amorphous In-Ga-Zn oxide (In:Ga:Zn = 2:3:1), Ga atom (with a share of the trapped electrons; neighbours O at 1.85, 1.95 and 2.01 Å; nearest metal In at 2.55 Å; 2.34 Å from the defect) at an O vacancy holding one H (charge -1; as H on metal; the missing O was bonded to 2 In, 1 Ga and 1 Zn; nearest metals In at 1.7 Å, Zn at 2.2 Å, Ga at 2.3 Å, In at 3.1 Å and Ga at 3.4 Å) / r²SCAN (remark: not checked against measurements; a learned potential made the glass; it may ionize in a larger cell; metals trap two of the electrons, and in HSE06 such forms are almost never as stable as charge +1; without the cell's charged background, about 0.2 eV higher per unit of positive charge; with the core hole its sign may differ) / initial-state Ga 1s binding energy relative to the average for gallium in the defect-free film: -0.38 eV / defect-induced initial-state shift in the Ga 1s binding energy of the same atom: 0.13 eV
amorphous In-Ga mixed oxide with a molar In-to-Ga ratio of 1:5, Ga atom (neighbours O at 1.87, 1.89, 1.96, 1.97 and 2.03 Å; nearest metal Ga at 2.97 Å; 3.92 Å from the defect) at an O vacancy (charge +2; the missing O was bonded to 3 Ga; nearest metals Ga at 2.1 Å, Ga at 2.4 Å, Ga at 3.0 Å, Ga at 3.1 Å and Ga at 3.6 Å) / r²SCAN (remark: not checked against measurements; a learned potential made the glass; includes a lasting rearrangement of the glass; without the cell's charged background, about 0.2 eV higher per unit of positive charge; with the core hole its sign may differ) / initial-state Ga 1s binding energy relative to the average for gallium in the defect-free film: -0.39 eV / defect-induced initial-state shift in the Ga 1s binding energy of the same atom: -0.40 eV
amorphous Ga-Zn mixed oxide with a molar Ga-to-Zn ratio of 5:1, Ga atom (bonded to 4 O; 3.73 Å from the defect) at interstitial H (charge -1; as a hydroxyl; nearest metals Zn at 2.5 Å, Ga at 2.5 Å, Ga at 2.5 Å, Ga at 2.6 Å and Ga at 2.8 Å) / r²SCAN (remark: not checked against measurements; a learned potential made the glass; metals trap two of the electrons; includes a lasting rearrangement of the glass; without the cell's charged background, about 0.2 eV higher per unit of positive charge; with the core hole its sign may differ) / initial-state Ga 1s binding energy relative to the average for gallium in the defect-free film: 0.05 eV / defect-induced initial-state shift in the Ga 1s binding energy of the same atom: -0.09 eV
amorphous In-Ga mixed oxide with a molar In-to-Ga ratio of 1:2, Ga atom (bonded to 4 O; 3.73 Å from the defect) at an O vacancy holding one H (charge +1; as H on metal; the missing O was bonded to 1 In and 2 Ga; nearest metals Ga at 1.8 Å, Ga at 1.9 Å, In at 2.1 Å, Ga at 3.0 Å and Ga at 3.3 Å) / r²SCAN (remark: not checked against measurements; a learned potential made the glass; without the cell's charged background, about 0.2 eV higher per unit of positive charge; with the core hole its sign may differ) / initial-state Ga 1s binding energy relative to the average for gallium in the defect-free film: 0.42 eV / defect-induced initial-state shift in the Ga 1s binding energy of the same atom: 0.24 eV
amorphous In-Ga mixed oxide with a molar In-to-Ga ratio of 1:1, Ga atom (bonded to 4 O; to 5 O without the defect; 2.04 Å from the defect) at an O vacancy (charge 0; the missing O was bonded to 2 In and 2 Ga; nearest metals In at 2.0 Å, Ga at 2.0 Å, Ga at 2.4 Å, In at 2.9 Å and In at 3.4 Å) / r²SCAN (remark: not checked against measurements; a learned potential made the glass; with the core hole its sign may differ) / initial-state Ga 1s binding energy relative to the average for gallium in the defect-free film: 0.65 eV / defect-induced initial-state shift in the Ga 1s binding energy of the same atom: 0.56 eV